{"compound": "wurtzite AlN", "system": "As(Al) defect, charge +2, no free-carrier scattering, averaged over directions", "method": "HSE06 (partly with r2SCAN force constants) + T-matrix and Boltzmann transport", "remark": "the same calculation in r2SCAN missed its lab check on dopants that give free carriers; the defect's scattering is probably a little low", "defect concentration at which κ_latt(300 K) is 10% below its defect-free value [cm^-3]": 8.7e+18, "defect concentration at which κ_latt(300 K) is 50% below its defect-free value [cm^-3]": 1.2e+20}
{"compound": "elementary step C2H5* → CH3* + CH2* on HfN(100) with mixed Hf/N termination", "method": "rev-vdW-DF2", "breaking C–C bond length in the transition state [Å]": 2.16, "modulus of the imaginary harmonic frequency of the transition structure on a rigid slab [1/cm]": 521, "net Bader charge of the adsorbate at the transition state [e]": -0.92, "ZPE difference between transition state and initial state [eV]": -0.10}
{"compound": "aqueous half-reaction [CrO2F(OH)] + 2 H2O + 3 H⁺ + 3 e⁻ ⇌ [CrF(OH)2(H2O)3]", "method": "LC-ωPBE-D3(BJ)/SMD//B3LYP-D4 with no outer waters", "remark": "the same calculation in ωB97M-V/SMD missed its lab check; the method's mean absolute error on like measurements is 0.44 V", "E°_red (vs. SHE) [V]": 1.39}
{"compound": "bimolecular gas-phase exchange RhCl(CO)2 + SiH2I2 → RhI(CO)2 + SiH2ClI", "method": "ωB97X-D3(BJ)", "r(Rh–I) for the bond formed in the first product [Å]": 2.53, "Mayer bond order of the new Rh-I bond in the first product": 0.92, "q_Hirshfeld(Rh) in product 1 [e]": 0.21, "length of the newly formed Si–Cl bond in the second product [Å]": 2.04, "Mayer bond order (MBO) of the newly formed Si–Cl bond in the second product": 1.18, "charge on the silicon centre in the second product by Hirshfeld partitioning [e]": 0.30}
{"compound": "gas-phase reaction Nb(OEt)5 → Nb(OH)(OEt)4 + C2H4", "method": "transition-state theory on ωB97M(2)//PBE0-D3(BJ)", "remark": "not checked against measurements", "log10 k∞ (s⁻¹) at 200 °C": -14.6, "log10 k∞ (s⁻¹) at 300 °C": -9.6, "log10 k∞ (s⁻¹) at 400 °C": -6.0}
{"compound": "Ce-doped polar orthorhombic Hf0.5Zr0.5O2 (Pca2₁) with Ce on 12.5% of cation sites", "system": "stress-free, one quasi-random Hf14Zr14Ce4O64 cell", "method": "r²SCAN", "remark": "not checked against measurements", "mean high-frequency relative permittivity": 5.15}
{"compound": "Ru(0001) surface with a 1/4 ML p(2×2) oxygen adlayer in hcp hollow sites", "system": "surface Ru atom (bonded to H and 9 Ru; 1.2 Å below the adsorbate-free surface's top heavy atom) beside the adsorbed product of the step N2H4 → NHNH2* + H* (N2H4 dissociates at a bond to H), coverage 0.99 per nm²", "method": "PBEsol ΔSCF on r2SCAN+rVV10 geometries", "remark": "the product may have lower forms", "E_B(Ru 3d5/2) (E_F = 0, calibrated to one experimental line) [eV]": 279.55, "Ru 3d5/2 CLS relative to the substrate component [eV]": -0.44}
{"compound": "atomic Br adsorbed on Al-terminated Al3Ta(110)", "method": "detailed balance with unit sticking on optB88-vdW//rev-vdW-DF2", "remark": "the same calculation in rev-vdW-DF2 missed its lab check on binding energies", "log10 of the rate constant for desorption in s⁻¹ at 200 °C": -22.3, "log10 of the rate constant for desorption in s⁻¹ at 300 °C": -16.0, "log10 of the rate constant for desorption in s⁻¹ at 400 °C": -11.6}
{"compound": "amorphous indium gallium zinc oxide with an atomic ratio of In:Ga:Zn = 2:2:1", "system": "O atom (bonded to 2 In, 1 Ga and 1 Zn at 1.91 to 2.17 Å), defect-free, quenched sample 7", "method": "HSE06 on r2SCAN geometries", "remark": "such values missed their lab check; a learned potential made the glass", "C_Q(¹⁷O) [MHz]": 1.35}
{"compound": "bare Cu2O(111) surface", "system": "ordered monolayer of the sulfonic acid C6H6O3S (R-SO3H → RSO3* + H*, R = phenyl, H* on a surface anion), 3.23 molecules per nm², 1 per cell", "method": "optB88-vdW on rev-vdW-DF2 geometries", "remark": "this kind of calculation missed its lab check; such changes were mostly too negative; a non-stoichiometric surface may be more stable; includes a rearrangement of the surface", "ΔWF upon coating (vacuum-level offset, band bending not included) [eV]": -1.01}
{"compound": "gaseous WClBr", "system": "name: bromochlorotungsten", "method": "ωB97X-D3(BJ)", "remark": "a ground state's spin is unsure", "ZPE [eV]": 0.045}
{"compound": "monoclinic HfO2", "space_group": "P21/c", "system": "As on O's site, threefold O site, charge -1, As relaxed off the site, no free-carrier scattering, 1e20 defects/cm³", "method": "r2SCAN + T-matrix and Boltzmann transport", "remark": "this method missed its lab check on dopants that give free carriers; the host's anharmonic force constants fit less well than usual", "average phonon-defect relaxation rate 1/τ at 1.5 THz, mass mismatch only [ns⁻¹]": 0.18, "average phonon-defect relaxation rate 1/τ at 2 THz, mass mismatch only [ns⁻¹]": 0.73, "average phonon-defect relaxation rate 1/τ at 3 THz, mass mismatch only [ns⁻¹]": 19, "average phonon-defect relaxation rate 1/τ at 4 THz, mass mismatch only [ns⁻¹]": 14, "average phonon-defect relaxation rate 1/τ at 6 THz, mass mismatch only [ns⁻¹]": 27, "average phonon-defect relaxation rate 1/τ at 8 THz, mass mismatch only [ns⁻¹]": 42}
{"compound": "oxidation of the Ge–Si bond in the SiGe cluster model Ge(SiH3)(OH)2-SiH3 by H2O2 in aqueous solution", "system": "3 further explicit waters, etchant at 1 mol/L, multistep oxidation", "method": "ωB97M-V/C-PCM//B3LYP-D4", "remark": "this method missed its lab check", "free energy of the product complex with respect to the isolated reactants at 25 °C [kJ/mol]": -443.8}
{"compound": "AlCl3/Re(0001), clean surface", "system": "coverage 0.95 per nm², intact", "method": "vdW-DF2", "min. d(Al–Re), adsorbate Al to surface Re [Å]": 2.80}
{"compound": "O-site Cl in amorphous In-Zn mixed oxide ([In]:[Zn] = 1:5)", "system": "at an O site originally bonded to Zn at 1.96 Å, Zn at 1.99 Å, Zn at 2.01 Å, Zn at 2.09 Å", "method": "HISS", "remark": "a learned potential made the glass; not checked against measurements; one site in one model; the ion has left its site, so it's more like an interstitial near a neutral vacancy; includes a lasting rearrangement of the glass", "(-/+) thermodynamic transition level below the conduction band edge [eV]": -0.82}
{"compound": "gas-phase fragmentation of precursor ion [As(SiH3)]⁻ to product ion [SiH3]⁻ by neutral loss of As", "method": "ωB97M-V//ωB97X-D3(BJ)", "remark": "not checked against measurements", "ΔE of dissociation at 0 K [eV]": 2.60}